Mn3TeCl10 [Pnn2, No. 34] by r2SCAN+rVV10 → formation enthalpy -1.31 eV atom⁻¹
Pt3InAs5 [Iba2] by r2SCAN+rVV10 → formation enthalpy -0.55 eV atom⁻¹
MgCuZn3 [P1, No. 1] by r²SCAN → formation enthalpy -0.13 eV atom⁻¹
Fe4SnSe3S2 [Cmcm] by r2SCAN+rVV10 → formation enthalpy -0.43 eV atom⁻¹
CoSnF4 [I4/mcm, No. 140] by r2SCAN+U+rVV10 → formation enthalpy -2.24 eV atom⁻¹
Sr2MoOS3 [P1] by r²SCAN → formation enthalpy -1.98 eV atom⁻¹
Al2MoSe4 [P1, No. 1] by r2SCAN+rVV10 → formation enthalpy -0.81 eV atom⁻¹
Mn2Ti3N5 [P4/mmm, No. 123] by r2SCAN+U → formation enthalpy -1.14 eV atom⁻¹
Sr2Lu2O5 [P-3m1, No. 164] by r²SCAN → formation enthalpy -3.30 eV atom⁻¹
Sc4InN5 [C2/m, No. 12] by r²SCAN → formation enthalpy -1.71 eV atom⁻¹
LiAgAl2S4 [Pc, No. 7] by r2SCANh → formation enthalpy -1.23 eV atom⁻¹
AlSbO3S [P-1] by r2SCAN+rVV10 → formation enthalpy -2.00 eV atom⁻¹
MgInO2 [I4/mmm, No. 139] by r²SCAN → formation enthalpy -2.22 eV atom⁻¹
MnPdGe2 [Pmn21] by r²SCAN → formation enthalpy -0.25 eV atom⁻¹
GaSi [P-1, No. 2] by r²SCAN → formation enthalpy 0.06 eV atom⁻¹
Ta5Te [P4/mmm, No. 123], no spin by r²SCAN → formation enthalpy 0.04 eV atom⁻¹
LiCrHP2O7 [P-1, No. 2] by r2SCAN+U → formation enthalpy -2.25 eV atom⁻¹
NiRhSe4 [Pca21, No. 29] by r²SCAN → formation enthalpy -0.38 eV atom⁻¹
BaWF8 [P-62m, No. 189] by r²SCAN → formation enthalpy -3.08 eV atom⁻¹
FeGeS2 [Pmn21, No. 31] by r2SCAN+rVV10 → formation enthalpy -0.36 eV atom⁻¹
ZnFeO2 [Cm] by r2SCAN+U → formation enthalpy -1.53 eV atom⁻¹
CaAgSe2 [Fd-3m, No. 227] by r²SCAN → formation enthalpy -1.00 eV atom⁻¹
Cu5FeSc6O13 [P-6m2, No. 187] by r2SCAN+U → formation enthalpy -2.70 eV atom⁻¹
Sn2SiO6 [P21/c, No. 14] by r2SCAN+rVV10 → formation enthalpy -2.22 eV atom⁻¹